r2SCAN+rVV10 predicts that the Sc_V (q = 0) defect in Al8V4Sc (space group I4/mmm, #139) (26-atom host supercell) (remark: doubtful) has a spin polarisation in the vicinity of the Fermi level of -6.67 %, a total spin moment per cell of 2.679 μ_B and a maximum spin magnetic moment on a single atom of 1.725 μ_B.
DFT-PBEsol predicts that Co6Mn5Si (space group Immm, #71) has a lowest zone-centre optic mode frequency (negative when imaginary) of 148.6 cm^-1.
DFT-PBEsol gives ZrMgLi2SeS3 (space group Pm, #6) a compression modulus of 54 GPa.
DFT-r2SCAN predicts that the (110) surface of Nb2FePd (space group P4/mmm) (4.0 Å film) has a DOS near EF (about ±0.2 eV) of 0.930 states/eV per atom.